LiLaTiO$_4$ (lithium lanthanum titanium oxide) (P4/nmm, no. 129), ε$_{biax}$ = -2.25% in the (001) plane; PBE; strain along the (001) plane normal: 3.594 %
LiMg14BiO16 (P4/mmm), -2% biaxial strain in the (001) plane; PBEsol; strain along the (001) plane normal: 1.385 %
AlBN$_2$ (P$\bar{4}$m2, no. 115), ε$_{biax}$ = -2.4% in the (001) plane; LDA; strain along the (001) plane normal: 1.550 %
SrCaTi$_2$O$_6$ (strontium calcium titanium oxide) (I$\bar{4}$2m, no. 121), ε$_{biax}$ = -1.2% in the (001) plane; r2SCAN; strain along the (001) plane normal: 0.850 %
scheelite WCaO$_4$, ε$_{biax}$ = -3% in the (001) plane; PBE; strain along the (001) plane normal: 2.542 %
T-CuLa$_2$O$_4$ (I4/mmm, no. 139), ε$_{biax}$ = +3% in the (001) plane; PBE; strain along the (001) plane normal: -2.447 %
tetragonal F7K2Mn2Rb (I4/mmm), +0.5% biaxial strain in the (001) plane; PBE (remark: not the ground state); strain along the (001) plane normal: -0.409 %
Pb$_4$C$_3$Ge (P$\bar{4}$m2, no. 115), ε$_{biax}$ = -3% in the (001) plane; PBEsol; strain along the (001) plane normal: 5.611 %
CuAgAl2Se4 (I-4), -2% biaxial strain in the (001) plane; PBEsol; strain along the (001) plane normal: 2.661 %
PbFCl-type YOCl, ε$_{biax}$ = -1.5% in the (001) plane; PBEsol; strain along the (001) plane normal: 2.336 %
BaLaCo$_2$O$_6$ (barium lanthanum cobalt oxide) (P4/mmm, no. 123), ε$_{biax}$ = +1% in the (001) plane; PBEsol; strain along the (001) plane normal: -0.964 %
Fe-Pd-Ni-Pt compound FePdNiPt (P4/mmm, no. 123), ε$_{biax}$ = +2.4% in the (001) plane; PBEsol; strain along the (001) plane normal: -3.141 %
Ru-Al compound RuAl$_2$ (I4/mmm, no. 139), ε$_{biax}$ = +0.5% in the (001) plane; PBEsol; strain along the (001) plane normal: -0.395 %
V-Mn-Zn compound VMnZn$_6$ (P4/mmm, no. 123), ε$_{biax}$ = -1.6% in the (001) plane; PBEsol (remark: doubtful); strain along the (001) plane normal: 1.596 %
Sr$_2$TiMnO$_6$ (strontium titanium manganese oxide) (P4/mmm, no. 123), ε$_{biax}$ = +0.8% in the (001) plane; PBEsol (remark: not the ground state); strain along the (001) plane normal: -0.472 %
Mn$_3$GaN (manganese gallium nitride) (P4/mmm, no. 123), ε$_{biax}$ = -1.5% in the (001) plane; PBEsol (remark: not the ground state); strain along the (001) plane normal: 0.706 %
Li$_2$MnF$_6$ (lithium manganese fluoride) (P4$_2$/mnm, no. 136), ε$_{biax}$ = -0.8% in the (001) plane; PBEsol; strain along the (001) plane normal: 0.435 %
NaBiS2 (I41/amd), +3% biaxial strain in the (001) plane; PBEsol; strain along the (001) plane normal: -1.129 %
Sr$_2$TiNbO$_6$ (strontium titanium niobium oxide) (P4/mmm, no. 123), ε$_{biax}$ = -1% in the (001) plane; PBE; strain along the (001) plane normal: 0.586 %
Pb2ZrTiO6 (P4mm), +2.4% biaxial strain in the (001) plane; PBEsol; strain along the (001) plane normal: -2.985 %
YTiGe (yttrium titanium germanide) (P4/nmm, no. 129), ε$_{biax}$ = -2.4% in the (001) plane; PBEsol; strain along the (001) plane normal: 1.652 %
Ru-Ni-Al compound RuNiAl$_2$ (P4/mmm, no. 123), ε$_{biax}$ = -1% in the (001) plane; PBEsol; strain along the (001) plane normal: 0.781 %
TaNbAl6 (P4/mmm), +0.5% biaxial strain in the (001) plane; PBEsol; strain along the (001) plane normal: -0.185 %
CsRbCl2 (P4/mmm), +2% biaxial strain in the (001) plane; PBE; strain along the (001) plane normal: -0.535 %
Ga$_3$AsSb$_2$ (I$\bar{4}$m2, no. 119), ε$_{biax}$ = -3% in the (001) plane; PBEsol; strain along the (001) plane normal: 2.702 %
CaNb2O6 (P42/mnm), -3.6% biaxial strain in the (001) plane; r2SCAN; strain along the (001) plane normal: 2.518 %
Ti$_4$H$_5$ (titanium hydride) (P$\bar{4}$2m, no. 111), ε$_{biax}$ = +3% in the (001) plane; PBE; strain along the (001) plane normal: -3.640 %
Sr$_2$RuNbO$_6$ (strontium ruthenium niobium oxide) (I4/m, no. 87), ε$_{biax}$ = -3% in the (001) plane; PBE; strain along the (001) plane normal: 2.433 %
Ba$_2$TiSnO$_6$ (barium titanium tin oxide) (P4/mmm, no. 123), ε$_{biax}$ = -1.2% in the (001) plane; PBEsol; strain along the (001) plane normal: 0.815 %
Nb$_2$Ta$_2$CN$_3$ (I4/mmm, no. 139), ε$_{biax}$ = +1.5% in the (001) plane; r2SCAN; strain along the (001) plane normal: -0.633 %
L10 PtZn (P4/mmm), -2.4% biaxial strain in the (001) plane; PBE; strain along the (001) plane normal: 3.392 %
AlPS$_2$Te$_2$ (C2, no. 5), ε$_{biax}$ = -1.5% in the (001) plane; PBE+D3(BJ); strain along the (001) plane normal: 1.589 %